With r2SCAN-D4//PBE0-D3(BJ), we obtain for the gas-phase reaction SnCl3(NHiPr) → SnHCl3 + HN=CMe2 (remark: not checked against measurements) a reaction enthalpy at 298 K of 88.8 kJ/mol.
Calculations on the gas-phase ligand exchange TiCpCl3 + BH3 → TiHCpCl2 + BH2Cl with ωB97M-V//ωB97X-D3(BJ) (remark: not checked against measurements) yield a reaction enthalpy at 298 K of 42.6 kJ/mol, a Gibbs energy of reaction at 100 °C and 1 bar of 40.5 kJ/mol, a Gibbs energy of reaction at 200 °C and 1 bar of 40.1 kJ/mol, a Gibbs energy of reaction at 300 °C and 1 bar of 39.7 kJ/mol and a Gibbs energy of reaction at 400 °C and 1 bar of 39.4 kJ/mol.
Calculations on the gas-phase reaction AlH2(nPr) → AlH + C3H8 with ωB97M-V//PBE0-D3(BJ) (remark: not checked against measurements) yield a reaction enthalpy at 298 K of 101.6 kJ/mol, a Gibbs energy of reaction at 298 K and 1 bar of 66 kJ/mol, a Gibbs energy of reaction at 500 K and 1 bar of 41 kJ/mol and a Gibbs energy of reaction at 700 K and 1 bar of 18 kJ/mol.
With CCSD(T)//ωB97X-D3(BJ), we obtain for the gas-phase ligand exchange InF3 + SiH3N(CH3)2 → In(N(CH3)2)F2 + SiH3F (remark: not checked against measurements) a reaction enthalpy at 298 K of -60.3 kJ/mol.